First-principles data

crystal	space group	system	functional	remark	result
inverse perovskite Ti$_{3}$AlN	-	+3% (111) biaxial strain	SCAN+rVV10	-	half-trace of the in-plane stress tensor (compression negative) 6.863 GPa
Ba$_{2}$UCdO$_{6}$	Fm$\bar{3}$m	-	DSH	-	theoretical direct gap E$_{g}$,dir 5.038 eV
Hf$_{3}$Cr$_{2}$In$_{3}$	Immm	spin polarization neglected	DFT (PBEsol)	-	volume 18 Å³ per atom
Cs$_{2}$Mg$_{2}$Zn$_{6}$As$_{3}$P$_{3}$	Fmm2	Fmm2 ordering, 57% unlike pairs	DFT (PBEsol)	-	volume 22 Å³ per atom
MnCoTiSi$_{2}$	I$\bar{4}$m2	-	PBEsol+DMFT	-	largest persistent d-electron local moment in the paramagnet 1.954 μB; largest instantaneous d-electron local moment 2.519 μB
Pd8TeS	P-4	-	hybrid DFT (HSE06)	-	theoretical E$_{g}$ 0.0 eV
InB$_{3}$P$_{4}$	P3m1	-	RPA@r2SCAN	-	E$_{f}$ -0.2 eV/atom
CrFe$_{2}$Ru	P4mm	-	DFT (r2SCAN)	not the ground state; doubtful: it includes the strain energy of another functional's geometry	energy difference ΔE with respect to the I4/mmm phase -83.66 meV per atom
Sc$_{2}$BiSbS$_{6}$	Cm	-	r2SCAN+D3(BJ)	-	E$_{f}$ -1.3 eV/atom
CuIF$_{6}$	R$\bar{3}$	-	PBEsol+DMFT	-	largest persistent d-electron local moment in the paramagnet 0.000 μB; largest instantaneous d-electron local moment 0.236 μB
InCrGaF$_{6}$	C2	-	DFT (PBEsol)	-	lowest zone-center optical phonon frequency (negative if imaginary) 57.53 cm⁻¹
PdPt2Si4	R-3m	-2.4% biaxial strain in the (0001) plane	CHGNet 0.3.0 (machine-learned potential)	-	volume 16 Å³ per atom